DFT results

## a shorted capacitor of wurtzite AlN (0001) between W(110) electrodes, 8 cation planes thick, bcc W strained to fit the film, abrupt single-domain model, polarized from bottom to top, with one N vacancy in the outermost layer at the top interface, one per 42 Å², neutral cell
LDA on r2SCAN+rVV10 geometries results
remark: not checked against measurements
uncorrected E_form per vacancy with μ set by N₂ at 0 K: 3.88 eV